Computed values

trigonal zinc hafnium nitride ZnHfN2 (P3m1, no. 156); r²SCAN; electron effective mass: 1.00 m₀